First-principles data

According to DFT-LDA, an uncharged 180° domain wall in a CuInP2S6-type monolayer of CuInP2S6 (started between two rows of mobile ions, two walls per 4 cells) (remark: not checked against measurements; the wall may be at a saddle, and functionals differ widely) has a wall energy (negative if stripes are preferred) of -3.04 meV/Å, a wall width (from the steepest gradient between rows) of 5.2 Å and a peak polar displacement between the walls as a share of the uniform layer's of 1.01.